Computed values

ZrSiO4 (space group I41/amd), F on O's site next to interstitial H, charge -1, spin 1/2, about C1 symmetry, nucleus: O with 1 Si at 1.61 Å and 2 Zr at 2.19 Å, 2.19 Å from the atom with the most spin, the lower in isotropic coupling's size of 2 such / DD-PBE0 on HSE06 geometries (remark: the sign means little, as η is near 1) / eQV_zz/h at the ¹⁷O nucleus -2.80 MHz
coherent, periodic multilayer of rock-salt-type MgO and ZnO with layers parallel to (110), 2 and 2 cation planes in turn, stress-free, space group Pmmn, pseudocubic axes a ≤ b / PBEsol on r2SCAN+rVV10 geometries (remark: not checked against measurements) / average oxygen Born charge along a -2.16 e / site-averaged b-axis Born effective charge of oxygen -2.16 e / mean O Born charge Z* parallel to the c axis -2.18 e
monoclinic HfO2, tantalum-nitrogen pair (Ta_Hf–N_i), charge +1, spin 1/2, about C1 symmetry, nucleus: O with 3 Hf at 2.05 to 2.08 Å, 3.16 Å from the atom with the most spin / hybrid DFT (HSE06) (remark: this charge is never the stable one) / isotropic ¹⁷O HFCC -10.6 MHz / ¹⁷O anisotropic HFCC A_aniso (A∥ = A_iso + 2A_aniso) -6.18 MHz / eQV_zz/h at the ¹⁷O nucleus -1.22 MHz / η_EFG 0.74 / Voronoi spin population of the atom 0.033 electrons / s contribution to the site's PAW-sphere spin magnetisation 0.001 electrons
Hf (space group P63/mmc), Li migration by the vacancy mechanism, on Hf's site, paired with a vacancy of Hf / DFT (r2SCAN) (remark: this method missed its lab check on differences between solutes) / Q with thermal equilibrium vacancies 3.43 eV / Q at fixed vacancy concentration 0.91 eV